Computed values

| Compound | Space group | Theory | Remark | net spin moment [μ_B/atom] |
|---|---|---|---|---|
| Fe6GeSb3 | Cmcm | DFT (r2SCAN) | - | 1.6 |
| V5Si12 | C2 | DFT (r2SCAN) | - | 0.0 |
| CaY7Si8Te24 | P312 | r2SCAN+rVV10 | - | 0.0 |
| B2SO6 | P2_1/c | r2SCAN+rVV10 | - | 0.0 |
| NaGaSi | P4/nmm | DFT (r2SCAN) | - | 0.0 |
| GaAsO3 | P6322 | r2SCAN+rVV10 | - | 0.0 |
| MnVO4 | Cmcm | r2SCAN+U | - | 0.0 |
| Ba4Nd4Cd4OF | I-4 | r2SCAN+rVV10 | 4f moments left out; the magnetic order is undecided | 0.1 |
| CaMn2O4 | Fdd2 | r2SCAN+U | - | 0.0 |
| tetragonal PbO | - | vdW-DF-cx | - | 0.0 |
| TiTaW3Cd | P4/nmm | DFT (PBEsol) | - | 0.0 |
| SiC | P-3m1 | hybrid DFT (HSE06) | - | 0.0 |